We ran HSE06 on r2SCAN geometries on an O atom (bonded to 1 In, 1 Ga and 2 Zn; 3.31 Å from the defect) at an O vacancy holding two H (charge +2; as one H on metal and a hydroxyl; the missing O was bonded to 1 In and 2 Zn; nearest metals Zn at 1.9 Å, Zn at 2.0 Å, In at 2.1 Å, In at 3.3 Å and Ga at 3.4 Å) in amorphous In-Ga-Zn oxide (In:Ga:Zn = 3:1:2) (remark: such values missed their lab check; a learned potential made the glass) and found that its C_Q (e²qQ/h) of ¹⁷O is 1.75 MHz.
We ran DFT (r2SCAN) on substitutional rhodium on the zirconium site in rhombohedral ordered PbZr₀.₅Ti₀.₅O₃ (R3m) (remark: this charge state isn't settled) and found that its shortest Rh–O separation, defect charge +5 is 1.90 Å and its distance of the Rh atom from the lattice site, charge +5 is 0.21 Å.
When the reaction Zn-O + H2 → Zn-H + H-O of one molecule with one Zn-O bond in amorphous InGaZnO4 (at one 2.05 Å bond picked for a low transition state, with the attacked Zn bonded to 4 O, and the leaving O to 2 Ga and 2 Zn at angles of 99°, 113° and 126° to the bond) is calculated with PBE0-D3(BJ) on r2SCAN+rVV10 geometries (remark: barely checked against measurements; a learned potential made the glass; other bonds change too; probably about 0.2 eV too low, to judge by coupled cluster on molecules; the search is unsure in glasses with a metal; reducing the cations instead may be far more favourable), the TS energy (relative to the isolated molecule and bare glass) is 0.90 eV and the activation barrier ΔE‡ referenced to the molecule's most stable precursor state at the bond is 1.02 eV.
When a single W adatom on Cu(111) with Pd in a quarter of its top layer is calculated with RPBE (remark: the same calculation in r2SCAN+rVV10 missed its lab check on metal adatoms; the added element's arrangement is assumed), the adatom binding energy relative to the free atom (negative = bound) is -2.721 eV.
We ran PBEsol on HSE06 geometries on B on N's site next to O on N's site in h-BN (P63/mmc) (at the measured lattice, charge 0, spin 1/2, about C1 symmetry, nucleus: O with 3 B at 1.44 to 1.53 Å, part of the defect, 2.62 Å from the atom with the most spin) and found that its ¹⁷O Fermi contact term is 2.00 MHz, its anisotropic ¹⁷O hyperfine coupling constant b (A∥ = a + 2b) is -1.38 MHz, its nuclear quadrupole coupling constant of ¹⁷O is 4.36 MHz and its net spin within the atom's Voronoi cell is 0.011 electrons.
When a pair made of substitutional tungsten on the hafnium site and an oxygen vacancy defect in monoclinic HfO₂ (P2₁/c) (charge 0, spin 1, on the O site with 4 Hf at a mean 2.20 Å, about C1 symmetry, nucleus: Hf with 7 O at 2.04 to 2.25 Å, 3.4 Å from the atom with the most spin) is calculated with PBEsol on HSE06 geometries, the net spin within the atom's Voronoi cell is 0.012 electrons.
When the breaking of the Si-O bond in Si(OH)₃-OB(OH)₃⁻ (a model cluster for borosilicate glass) by H₂F₃⁻ in aqueous solution (3 further explicit waters, etchant at 1 mol/L, associative path) is calculated with PBE0-D3(BJ)/SMD//B3LYP-D4 (remark: this method missed its lab check; continuum solvation is poor at so high a charge), the free energy of the product complex with respect to the isolated reactants at 25 °C is -13.3 kJ/mol.
We ran HSE06 on r2SCAN geometries on Sn substituting for Si at the Si core of an intrinsic (vacancy-type) Frank partial in hexagonal SiC (P6₃mc) (4H polytype, Burgers vector 1/4[0001], line along ⟨11-20⟩, fault plane (0001), lowest core structure found, one defect per 12.3 Å of line) (remark: not checked against measurements) and found that its most stable charge state at the dislocation core with the Fermi level at mid-gap is 0.00 e, its most stable charge state in the bulk with the Fermi level at mid-gap is 0.00 e and its (+2/0) transition level above the bulk valence band maximum for the defect at the dislocation core is 0.88 eV.
When the reaction H2O* → OH* + H* on Ru(0001) precovered with 1.3 cod per nm² (1.59 nm² cell, cod: 1,5-cyclooctadiene) is calculated with harmonic transition-state theory on RPBE//rev-vdW-DF2 (remark: any barrier to entering the layer is left out), the decadic logarithm of the reactive sticking coefficient at 300 °C in the absence of blocking by the layer is -7.3.
When Cl on O's site next to Mg on Zr's site in monoclinic ZrO2 (P21/c) (charge 0, spin 1/2, on the O site with 3 Zr at a mean 2.09 Å, about C1 symmetry, nucleus: Zr with 7 O at 2.05 to 2.33 Å, 2.15 Å from the atom with the most spin) is calculated with PBEsol on HSE06 geometries (remark: this charge is never the stable one), the ⁹¹Zr nuclear quadrupole coupling constant (NQCC) is 24.2 MHz and the net spin within the atom's Voronoi cell is -0.009 electrons.
When a Ga atom (bonded to 5 O at 1.85 to 2.03 Å) in amorphous In-Ga-Zn oxide (In:Ga:Zn = 2:3:1) (defect-free, quenched sample 3) is calculated with HSE06 on r2SCAN geometries (remark: such values missed their lab check; a learned potential made the glass), the NQCC C_Q for Ga-71 is 20.4 MHz.
We ran optB88-vdW//rev-vdW-DF2 on the surface reaction Al(N(CH₃)₂)3(a) → Al(N(CH₃)₂)2(a) + N(CH₃)₂(a) on Al/Ni-terminated NiAl(110) with a preadsorbed CO density of 8.5 nm⁻² (1.64 nm² cell) (remark: the same calculation in rev-vdW-DF2 missed its lab check on clean surfaces' barriers; the surface itself rearranges; it binds differently on the clean surface) and found that its ΔE_TS relative to the clean surface (gas-phase reference for both) is 1.82 eV.
When gaseous Cr(C6H6)(CO)2 (name: (benzene)dicarbonylchromium) is calculated with r2SCAN-D4//ωB97X-D3(BJ) (remark: not checked against measurements; a ground state's spin is unsure), the vertical ionisation energy (VIE) is 6.90 eV, the first adiabatic ionization energy is 6.56 eV, the vertical electron affinity EA_v is 0.89 eV and the adiabatic electron affinity (AEA) is 1.29 eV.
We ran transition-state theory on r2SCAN+rVV10 with RPBE's prefactor on a single Os atom adsorbed on Ni(100) (remark: this method missed its lab check on barriers) and found that its jump rate per path along the easiest diffusion direction at 25 °C is 8.1e-07 s⁻¹, its jump rate per path along the easiest diffusion direction at 100 °C is 0.0042 s⁻¹, its jump rate per path along the easiest diffusion direction at 250 °C is 73 s⁻¹ and its jump rate per path along the easiest diffusion direction at 400 °C is 16000 s⁻¹.
When the dissociation step *CHCHCCO → *CHCHC + *CO on the (100) facet of Ir is calculated with RPBE//rev-vdW-DF2, the E_a from the adsorbed reactant is 0.45 eV.
We ran PBE0-D3(BJ) on r2SCAN+rVV10 geometries on the reaction Si-O + H2S → Si-SH + H-O of one molecule with one Si-O bond in Si₃₂C₁₆O₄₈H₃₂ supercell representing OSG (SiCOH) with one CH₂ bridge per three oxygen bridges (at one 1.62 Å bond picked as typical, with the attacked Si bonded to 3 O and 1 C, and the leaving O to 2 Si at an angle of 133° to the bond) (remark: not checked against measurements; the glass is a bond-switching model) and found that its pre-reaction complex (PRC) formation energy from the free gas molecule and the empty glass host is -0.62 eV.
We ran ωB97X-D3(BJ) on gaseous V(SMe)4⁻ (triplet, anion of: tetrakis(methanethiolato)vanadium) and found that its central atom–ligand distance d(V–S) is 2.301 Å, its minimum S-V-S angle is 107 deg and its largest sulfur–vanadium–sulfur bond angle is 113 deg.
We ran hybrid DFT (HSE06) on O on N's site next to Si on Al's site in wurtzite AlN (P63mc) (charge -1, spin 1/2, about Cs symmetry, nucleus: O with 3 Al at 1.75 to 1.82 Å, part of the defect, 2.73 Å from the atom with the most spin) and found that its ¹⁷O Fermi contact term is 6.72 MHz, its anisotropic ¹⁷O hyperfine coupling constant b (A∥ = a + 2b) is -3.89 MHz, its nuclear quadrupole coupling constant of ¹⁷O is 3.78 MHz, its EFG asymmetry parameter η is 0.33, its net spin within the atom's Voronoi cell is 0.021 electrons and its PAW-sphere s spin population of the atom is -0.001 electrons.
We ran DFT (r2SCAN) on a free-standing 3.01 nm thick (0001) film of Ti (P63/mmc) (13 atomic layers, 300 K, current along [11-20], by projection on atomic spheres) (remark: magnetic here, unlike the bulk, perhaps spuriously; functionals differ widely on its moments) and found that its relative contribution of atomic layer 7 from the top to the ballistic conductance is 8.0 %, its relative contribution of atomic layer 8 from the top to the ballistic conductance is 8.1 %, its relative contribution of atomic layer 9 from the top to the ballistic conductance is 8.2 %, its relative contribution of atomic layer 10 from the top to the ballistic conductance is 7.4 %, its relative contribution of atomic layer 11 from the top to the ballistic conductance is 7.9 % and its relative contribution of atomic layer 12 from the top to the ballistic conductance is 7.2 %.
We ran DFT (LDA) on tetragonal P42/nmc HfO₂ co-doped with Y on 6.25% of cation sites and H on 3.12% of anion sites (stress-free, one quasi-random Hf30Y2O62H2 cell) (remark: not checked against measurements) and found that its shortest pseudocubic lattice parameter is 5.014 Å, its intermediate-length cell edge in the pseudocubic setting is 5.025 Å and its longest pseudocubic lattice constant is 5.094 Å.
When a near-interface oxygen vacancy in the a-Al₂O₃/SnO(001) stack (6.1 Å into the amorphous Al2O3 from interface 2, at a site bonded to 3 Al, Fermi level at the VBM of SnO, against O2 molecules) is calculated with HISS (remark: one site in one model; a lower structure may be missing; not checked against measurements), the ΔH_f (q = +2) is 4.66 eV.
We ran DLPNO-CCSD(T)/CBS//B3LYP-D4 plus ωB97M-V/SMD solvation on aqueous Si-Ge scission with HF as the etching species (SiH₂(GeH₃)-GeH₃ cluster for SiGe) (1 further explicit water, etchant at 1 mol/L, associative path) (remark: this method missed its lab check) and found that its ΔG(separated reactants → reactant complex) at 25 °C is 29.4 kJ/mol, its Gibbs free energy of the intermediate (adduct) relative to the separated reactants at 25 °C is 141.5 kJ/mol and its G(TS2) − G(separated reactants) for Si–Ge bond breaking with H transfer at 25 °C is 145.7 kJ/mol.
When Li on Ge's site in cristobalite-like GeSe2 (I-42d) is calculated with r2SCAN+rVV10 (remark: a lower state may be missing), the no. of unpaired e⁻ (charge -3) is 0.0.
When one oxygen atom introduced into the amorphous Hf₄₁Si₁₁N₄₈ structure (mean over cells, without zero-point energy) is calculated with PBEsol on rescaled r2SCAN geometries (remark: not checked against measurements; an unconverged hop may be higher; the glass itself settled at a saddle, which makes this unsure; a most stable site has a host atom moved to another place, and a lower one may have been missed; for H in metallic glasses such barriers are mostly above the measured ones; a learned potential made the glass), the activation energy of the diffusion coefficient is 2.54 eV.
When a vacancy of Zn in zinc-blende ZnSe (F-43m) (net spin 0 μB at charge 0 and 1 μB at charge -1, in a metastable form at charge -1) is calculated with HISS (remark: such values missed their lab check), the energy released on relaxing charge state -1 from the equilibrium geometry of charge state 0 to its own is 2.11 eV.
We ran DFT (r2SCAN) on an O atom (bonded to 1 In, 1 Ga and 1 Zn; 2.96 Å from the defect) at an O vacancy (charge +2; the missing O was bonded to 2 In, 1 Ga and 1 Zn; nearest metals In at 2.1 Å, Zn at 2.3 Å, Ga at 2.5 Å, In at 2.7 Å and In at 3.4 Å) in In-Ga-Zn oxide (amorphous, 4:2:3 metal atomic ratio) (remark: not checked against measurements; a learned potential made the glass; without the cell's charged background, about 0.2 eV higher per unit of positive charge; with the core hole its sign may differ) and found that its O 1s BE shift (initial state only) vs. mean O BE of the defect-free film is -0.30 eV and its initial-state O 1s core-level binding energy shift relative to the same atom in the defect-free structure is -0.21 eV.
When gaseous Sn(SiH3)4 (name: tetrakis(silyl)tin) is calculated with binary-encounter-Bethe (BEB) theory on G0W0 levels//ωB97X-D3(BJ) (remark: not checked against measurements), the electron ionization (EI) cross-section peak energy is 55 eV.
We ran HSE06 on r2SCAN geometries on ZnTe (F-43m) with 6.25% of the Te atoms replaced by P (1.1×10²¹ cm⁻³) (periodic array of neutral dopants, at the undoped r2SCAN+rVV10 lattice, no spin-orbit coupling) (remark: not checked against measurements) and found that its undoped-host L-valley offset E_L − E_c is 0.398 eV and its dopant-induced change in the L-valley offset from the conduction band edge is 0.042 eV.
When the reaction SiH3* → SiH2* + H* (decomposition of an adsorbed fragment; the group's H moves to a surface Ga atom that is two bonds from its site, and its Si atom bonds to a surface P atom that is three or more bonds from its site) at two bonded surface atoms (Ga-SiH3 and P-H) on otherwise clean GaP(110) surface (1.25 nm² cell) is calculated with transition-state theory on HSE06-D3(BJ)//r2SCAN+rVV10 (remark: r2SCAN+rVV10 missed its lab check on barriers), the barrier-crossing rate constant at 400 °C expressed as log10(k/s⁻¹) is 5.2, the barrier-crossing rate constant at 550 °C expressed as log10(k/s⁻¹) is 6.3 and the barrier-crossing rate constant at 700 °C expressed as log10(k/s⁻¹) is 7.1.
We ran r2SCAN+rVV10 on the etch step (*O)SiF2(CH3) + HF(g) + NH3(g) → *OH + NH3(g) + SiF3(CH3)(g) (HF breaking the last Si-O back bond, with NH3 as the proton's relay) on α-cristobalite SiO₂(101) surface with 4.9 single silanols/nm² (1.63 nm² cell) (remark: this method missed its lab check on barriers; a barrierless path may exist; a higher saddle may lie on the way; the saddle covers only a later part of the step; the saddle covers only part of the step) and found that its activation energy of the reverse reaction starting from the adsorbed products is 0.13 eV.
We ran LAK on r2SCAN geometries on α-Ga₂O₃ (R-3c) with 1.56 % of the Ga atoms substituted by Mo, i.e. 6.5×10²⁰ Mo per cm³ (periodic array of neutral dopants, at the undoped r2SCAN lattice, no spin-orbit coupling) (remark: not checked against measurements) and found that its computed ε̄_d(maj) − E_V of the in-gap Mo d level, majority spin is 2.67 eV, its computed minimum energy of the spin-majority Mo d level in the band gap, measured from the valence band maximum is 2.63 eV, its computed maximum energy of the majority-spin Mo d-derived gap states above the VBM is 2.75 eV, its occupation of the majority-spin Mo d level in the band gap is 100 % and its Mo weight of the majority-spin Mo d level in the band gap is 79 %.
When Br migration by the interstitial mechanism in Ni2Si (Pnma) (at rest Br takes a site of Si and pushes that atom out, in the fastest direction, along [001], under 1 bar each of HBr and H2, as if the solution stayed dilute and no compound formed) is calculated with PBEsol + harmonic transition-state theory on rescaled r2SCAN geometries and vibrations (remark: not checked against measurements; the whole cell distorts with the interstitial, so it may depend much on the cell's size; the small cell strains the interstitial, raising its energy; the small cell strains the saddle, raising its energy; the whole cell distorts at a saddle, so it may depend much on the cell's size; one saddle of the network is mostly a move of host atoms, with an assumed prefactor; an unconverged hop may be higher; a lower path may have been missed), the log10 permeability in atoms/(m·s) at 100 °C is -98.4, the log10 permeability in atoms/(m·s) at 400 °C is -47.0 and the log10 permeability in atoms/(m·s) at 800 °C is -23.2.